| Formula | System | Method | Remark | Total electron-impact ionization cross section at 70 eV [Å²] | Total electron-impact ionization cross section at 100 eV [Å²] | Total electron-impact ionization cross section at 200 eV [Å²] | Total electron-impact ionization cross section at 500 eV [Å²] | Total electron-impact ionization cross section at 1000 eV [Å²] |
|---|---|---|---|---|---|---|---|---|
| gaseous Ni(OH) | name: hydroxonickel | binary-encounter-Bethe (BEB) theory on G0W0 levels//ωB97X-D3(BJ) | not checked against measurements | 6.53 | 6.80 | 6.26 | 4.32 | 2.83 |
| gaseous Sn(allyl)Cl3 | name: (allyl)trichlorotin | binary-encounter-Bethe (BEB) theory on G0W0 levels//ωB97X-D3(BJ) | not checked against measurements | 21.4 | 20.4 | 15.7 | 8.94 | 5.35 |
| gaseous Te(SH)2 | name: bis(sulfanyl)tellurium | binary-encounter-Bethe (BEB) theory on G0W0 levels//ωB97X-D3(BJ) | not checked against measurements | 14.1 | 12.9 | 9.39 | 5.14 | 3.03 |
| gaseous Ge(SH)3 | name: tris(sulfanyl)germanium | binary-encounter-Bethe (BEB) theory on G0W0 levels//ωB97X-D3(BJ) | not checked against measurements | 16.6 | 15.3 | 11.2 | 6.18 | 3.65 |
| gaseous AlCl(NH2) | name: amidochloroaluminium | binary-encounter-Bethe (BEB) theory on G0W0 levels//ωB97X-D3(BJ) | not checked against measurements | 9.49 | 8.96 | 6.82 | 3.87 | 2.31 |
| gaseous WF2Cl2 | name: dichlorodifluorotungsten | binary-encounter-Bethe (BEB) theory on G0W0 levels//ωB97X-D3(BJ) | not checked against measurements | 13.5 | 13.5 | 11.1 | 6.73 | 4.14 |
| gaseous Al(NEt2) | name: (diethylamido)aluminium | binary-encounter-Bethe (BEB) theory on G0W0 levels//ωB97X-D3(BJ) | not checked against measurements | 18.1 | 17.2 | 13.2 | 7.59 | 4.56 |
| gaseous MoEtCl | name: chloro(ethyl)molybdenum | binary-encounter-Bethe (BEB) theory on G0W0 levels//ωB97X-D3(BJ) | not checked against measurements | 16.3 | 15.5 | 12.0 | 6.94 | 4.17 |
| gaseous Ni(MeCp)F | name: fluoro(methylcyclopentadienyl)nickel | binary-encounter-Bethe (BEB) theory on G0W0 levels//ωB97X-D3(BJ) | not checked against measurements | 17.9 | 18.1 | 15.5 | 9.80 | 6.16 |
| gaseous Cu(hfac)2 | name: bis(hexafluoroacetylacetonato)copper | binary-encounter-Bethe (BEB) theory on Hartree-Fock orbitals with an ωB97M-V threshold | not checked against measurements | 28.5 | 31.0 | 28.9 | 19.4 | 12.5 |
| gaseous GeMe3(SiCl3) | name: trimethyl(trichlorosilyl)germane | binary-encounter-Bethe (BEB) theory on G0W0 levels//ωB97X-D3(BJ) | not checked against measurements | 26.3 | 25.0 | 19.1 | 10.9 | 6.49 |
| gaseous Pt(C2Me2)(CO)2 | name: (2-butyne)dicarbonylplatinum | binary-encounter-Bethe (BEB) theory on Hartree-Fock orbitals with an ωB97M-V threshold | not checked against measurements | 20.0 | 19.9 | 16.3 | 9.88 | 6.06 |